Calculated properties

crystal & system & functional & remark & atoms-in-molecules (AIM) charge on Rh in the ground state [e] & final-state Bader charge of Rh, including the core-hole charge [e] \\
\hline
uncovered (111) face of rhodium & surface Rh atom (bonded to 9 Rh, and to Ge of the adsorbate; level with the adsorbate-free surface's top heavy atom) beside reacted GeCl4 (split into Ge (on Rh) and 4 × Cl (on Rh)), surface coverage 1.01 nm⁻² & r²SCAN on r²SCAN+rVV10 geometries & other products may be lower & -0.16 & -0.25 \\